Calculated properties

Task: estimate the DFT-r2SCAN result for PScSe (space group P4/nmm, no. 129).
Answer: mean Bader atomic volume of scandium 10.3 Å3, mean Bader atomic volume of phosphorus 18.9 Å3 and mean Bader atomic volume of selenium 25.6 Å3